{"compound": "rutile TiO2 with 1 Zr for Ti in 8 formula units", "system": "(110) film at +2% biaxial strain, space group Cm, the ideal rutile cell's axes a ≤ b", "method": "LDA", "remark": "not checked against measurements; functionals disagree on how polar it is; for one orientation of the dopants; its symmetry isn't settled; undoped rutile TiO2 comes out much too soft; includes local shifts around the defects", "site-averaged Ti polar displacement δa [angstrom]": 0.005, "average polar displacement of Ti along b [angstrom]": 0.005, "average c-axis polar displacement of titanium atoms [angstrom]": 0.010}
{"compound": "reaction of adsorbed NH3 with adsorbed F to produce adsorbed NH2 and HF on the Mo/N-terminated (001) surface of β-Mo2N", "method": "rev-vdW-DF2", "remark": "not checked against measurements; the program warned about an electronic state", "ΔE of reaction with adsorbates at infinite separation [eV]": 1.17}
{"compound": "SiH3N(CH3)2 adsorbed on Si-terminated IrSi(011) (axes b < a < c)", "method": "rev-vdW-DF2", "remark": "this method missed its lab check on binding energies; a pose with a barely broken bond is lower; some starts fell apart, so it may be short-lived", "Gibbs free energy change on adsorption (harmonic) at 200 °C and 10 Pa [eV]": -0.10, "Gibbs free energy change on adsorption (harmonic) at 300 °C and 10 Pa [eV]": 0.17, "Gibbs free energy change on adsorption (harmonic) at 400 °C and 10 Pa [eV]": 0.44}
{"compound": "tetragonal (P42/nmc) HfO2 with Ce on 6.25% of the cation sites", "system": "clamped to the polar phase's (111) plane at -1% biaxial strain, in its own lowest orientation, one quasi-random Hf30Ce2O64 cell", "method": "HSE06 on r2SCAN+rVV10 geometries", "remark": "not checked against measurements; the tetragonal cell is distorted, and is tetragonal only on average", "calculated Eg (counting any defect levels) [eV]": 4.21}
{"compound": "GaAs(110), with one OH on each top Ga and one H on each top As", "system": "etch step *Ga + *AsH + HF(g) + HF(g) → *Ga-F + *AsH-H + HF(g) (HF splitting its H-F bond over Ga and AsH, with a second HF as the proton's relay), 1.35 nm² cell", "method": "HSE06-D3(BJ)//r2SCAN+rVV10", "remark": "not checked against measurements; a better way to the gas may need less; the surface is metastable, as it has a lower form", "largest cumulative energy rise from any state to a later one on the reaction and desorption pathway [eV]": 2.85}
{"compound": "Ru (0001), bare", "system": "(2,4-dimethylpentadienyl)(ethylcyclopentadienyl)ruthenium adsorbed on a full inhibitor layer of aniline (bound by aniline → C6H6N* + ½ H2; 1.9 per nm²), 1.57 nm² cell", "method": "transition-state theory on r2SCAN+rVV10", "remark": "not checked against measurements; with estimated vibrations", "Arrhenius activation energy for molecular desorption (250 °C) [eV]": 0.98, "log10 A (s⁻¹), molecular desorption, 250 °C": 18.9, "log10 of the molecular desorption rate constant in s⁻¹ at 150 °C": 7.2, "log10 of the molecular desorption rate constant in s⁻¹ at 250 °C": 9.5, "log10 of the molecular desorption rate constant in s⁻¹ at 350 °C": 11.0}
{"compound": "gaseous Si(OtBu)", "system": "name: (tert-butoxo)silicon", "method": "binary-encounter-Bethe (BEB) theory on Hartree-Fock orbitals with an ωB97M-V threshold", "remark": "not checked against measurements", "electron-impact ionisation rate coefficient for Maxwellian electrons at kT = 2 eV [m³/s]": 1.4e-15, "electron-impact ionisation rate coefficient for Maxwellian electrons at kT = 3 eV [m³/s]": 6.1e-15, "electron-impact ionisation rate coefficient for Maxwellian electrons at kT = 5 eV [m³/s]": 2.7e-14, "electron-impact ionisation rate coefficient for Maxwellian electrons at kT = 10 eV [m³/s]": 1.2e-13}
{"compound": "6-atom W cluster on a single sheet of h-BN", "system": "unreacted with the surface", "method": "PBEsol", "remark": "the same calculation in r2SCAN+rVV10 missed its lab check", "energy of the heaped or upright form less the flat-lying form [eV]": -3.26}
{"compound": "gaseous RuCl(CO)4", "system": "name: tetracarbonylchlororuthenium", "method": "ωB97M-V//ωB97X-D3(BJ)", "ruthenium 4d content of the orbital containing the added electron in the relaxed negative ion [%]": 48, "carbon 2p content of the orbital containing the added electron in the relaxed negative ion [%]": 19, "oxygen 2p content of the orbital containing the added electron in the relaxed negative ion [%]": 13, "carbon 2s content of the orbital containing the added electron in the relaxed negative ion [%]": 10, "chlorine 3p content of the orbital containing the added electron in the relaxed negative ion [%]": 6, "excess-electron orbital RMS radius (optimised anion) [angstrom]": 1.8}
{"compound": "ZrN", "space_group": "No. 225", "system": "freestanding (110) thin film (t = 0.49 nm), 3 atomic layers, 300 K, current along [001]", "method": "r²SCAN", "remark": "not checked against measurements; magnetic here, unlike the bulk, perhaps spuriously", "ballistic-limit G/W (chemical potential shift Δμ = -0.2 eV) [G₀/nm]": 2.42, "ballistic-limit G/W (chemical potential shift Δμ = -0.1 eV) [G₀/nm]": 2.67, "ballistic-limit G/W (chemical potential shift Δμ = +0.1 eV) [G₀/nm]": 3.24, "ballistic-limit G/W (chemical potential shift Δμ = +0.2 eV) [G₀/nm]": 3.66}
{"compound": "clean p(2×2)-reconstructed Si0.5Ge0.5(100) surface with asymmetric dimers", "system": "surface Ge atom (bonded to Si and 3 Ge; 1.5 Å below the surface's top heavy atom; one of 3 alike)", "method": "HSE06 ΔSCF on r2SCAN+rVV10 geometries", "remark": "one random arrangement of the alloy; a 3p hole stands in for the 3d one", "Ge 3d5/2 binding energy (referenced to the vacuum level, calibrated to one measured line) [eV]": 33.85, "XPS chemical shift of Ge 3d5/2 from the substrate component [eV]": -0.09}
{"compound": "Be + Zn system (two neutral atoms in free space)", "system": "lowest electronic state found, spin-unrestricted", "method": "scalar-relativistic r2SCAN", "S² expectation value at an internuclear distance of 0.35 Å": 2.01, "S² expectation value at an internuclear distance of 0.4 Å": 2.01, "S² expectation value at an internuclear distance of 0.45 Å": 2.01, "S² expectation value at an internuclear distance of 0.5 Å": 2.01, "S² expectation value at an internuclear distance of 0.6 Å": 2.02, "S² expectation value at an internuclear distance of 0.7 Å": 2.02}
{"compound": "TiN(111) with θ(O) = 1 at the next N sites and θ(H) = 1/3 on top of the O", "system": "reaction pyridine → C5H4N* + H* (by C-H scission), 0.93 nm² cell, gas at 10 Pa", "method": "transition-state theory on optB88-vdW//r2SCAN+rVV10", "remark": "r2SCAN+rVV10 missed its lab check on sticking probabilities; from a constrained structure, not a true saddle; with estimated vibrations", "Arrhenius activation energy of the reaction from the adsorbed state at 250 °C [eV]": 3.71, "lg(k/s⁻¹) for the reaction starting from the adsorbed state, 250 °C": -23.4, "log10(k_rev/s⁻¹) at 250 °C": -4.6, "log10 of the reactive sticking probability at 250 °C": -31.9}
{"compound": "wurtzite GaN", "space_group": "No. 186", "system": "antisite N on the Ga sublattice, charge +1, spin 1/2, about C3v symmetry, nucleus: Ga with 4 N at 1.91 to 2.04 Å, 2.91 Å from the atom with the most spin, mean of 3 alike", "method": "DD-PBE0 on HSE06 geometries", "remark": "the isotropic part lacks core polarization", "isotropic hyperfine parameter a(⁶⁹Ga) [MHz]": 64.5, "axial hyperfine coupling constant b of ⁶⁹Ga (with A∥ = a + 2b) [MHz]": 8.53}
{"compound": "N + Au system (two neutral atoms in free space)", "system": "lowest electronic state found, relative to the separate atoms", "method": "scalar-relativistic ωB97M-V", "remark": "not checked against measurements", "potential energy of interaction with the atoms 1.1 Å apart [eV]": 30.77, "potential energy of interaction with the atoms 1.2 Å apart [eV]": 17.29, "potential energy of interaction with the atoms 1.3 Å apart [eV]": 9.056, "potential energy of interaction with the atoms 1.4 Å apart [eV]": 4.117, "potential energy of interaction with the atoms 1.5 Å apart [eV]": 1.241, "potential energy of interaction with the atoms 1.6 Å apart [eV]": -0.360}
{"compound": "substitutional N at the O site in a-InGaZnO with In:Ga:Zn = 1:4:1", "system": "at an O site originally bonded to Ga at 1.80 Å, Ga at 1.81 Å, Ga at 2.03 Å, Fermi level at the conduction band minimum, against ½N2 and ½O2", "method": "r²SCAN", "remark": "a learned potential made the glass; not checked against measurements, and a related check on crystals missed; one site in one model", "formation energy of the defect in the -1 charge state [eV]": 4.35}